DFT results

Formula & Symmetry & System & Theory & Remark & Result \\
\hline
wurtzite gallium mononitride & - & Mn–O defect pair (Mn_Ga–O_N), charge 0, spin 5/2, about Cs symmetry, nucleus: N with 3 Ga at 1.90 to 1.92 Å and 1 Mn at 2.05 Å, 2.05 Å from the atom with the most spin, mean of 3 alike & DD-PBE0 on HSE06 geometries & - & isotropic ¹⁴N hfcc 0.92 MHz; ¹⁴N anisotropic hyperfine constant b (A∥ = a + 2b) 0.34 MHz; e²Qq/h (¹⁴N) -1.39 MHz; spin-up minus spin-down electron count in the atom's Voronoi cell 0.069 electrons \\
h-boron nitride & - & Mg–vacancy defect pair (Mg_B–v_N), at the measured lattice, charge +1, spin 1/2, about Cs symmetry, nucleus: N with 3 B at 1.44 to 1.45 Å, 2.45 Å from the atom with the most spin, mean of 2 alike & DD-PBE0 on HSE06 geometries & - & isotropic ¹⁴N hfcc 5.21 MHz; ¹⁴N anisotropic hyperfine constant b (A∥ = a + 2b) 1.65 MHz; e²Qq/h (¹⁴N) 0.28 MHz; spin-up minus spin-down electron count in the atom's Voronoi cell 0.026 electrons \\
wurtzite AlN & P63mc & Li on Al's site next to a vacancy of N, charge +2, spin 1/2, about Cs symmetry, nucleus: N with 4 Al at 1.87 to 1.90 Å, 2.91 Å from the atom with the most spin & DD-PBE0 on HSE06 geometries & - & isotropic ¹⁴N hfcc 2.49 MHz; ¹⁴N anisotropic hyperfine constant b (A∥ = a + 2b) 2.52 MHz; e²Qq/h (¹⁴N) 0.24 MHz; spin-up minus spin-down electron count in the atom's Voronoi cell 0.043 electrons \\
beta-trisilicon tetranitride & - & Si-site Ag, charge -2, spin 1/2, about Cs symmetry, nucleus: N with 2 Si at 1.65 Å and 1 Ag at 2.05 Å, 2.05 Å from the atom with the most spin & r2SCAN on HSE06 geometries & in a test radical the isotropic part was over 25% off the all-electron value & isotropic ¹⁴N hfcc 20.1 MHz; ¹⁴N anisotropic hyperfine constant b (A∥ = a + 2b) 4.98 MHz \\
HfO2 & Pca21 & F on O's site next to N on O's site, charge +1, spin 1/2, on the O site with 3 Hf at a mean 2.10 Å and the O site with 3 Hf at a mean 2.10 Å, about C1 symmetry, nucleus: N with 3 Hf at 2.10 to 2.20 Å, part of the defect and with the most spin & PBEsol on HSE06 geometries & the electron may be partly the host's own & isotropic ¹⁴N hfcc 15.7 MHz; ¹⁴N anisotropic hyperfine constant b (A∥ = a + 2b) 33.5 MHz; e²Qq/h (¹⁴N) 5.48 MHz; spin-up minus spin-down electron count in the atom's Voronoi cell 0.760 electrons \\